Simulation summary

r2SCAN run on a-InGaZnO4 (cooling rate 3 K/ps), Ga atom (bonded to 4 O; 3.99 Å from the defect) at interstitial H (charge +1; as a hydroxyl; nearest metals Zn at 2.3 Å, Ga at 2.4 Å, In at 2.5 Å, In at 2.8 Å and Zn at 3.0 Å) (remark: such values missed their lab check; a learned potential made the glass; includes a lasting rearrangement of the glass) finished: quadrupole coupling C_Q of ⁷¹Ga = 24.1 MHz, field-gradient asymmetry η = 0.16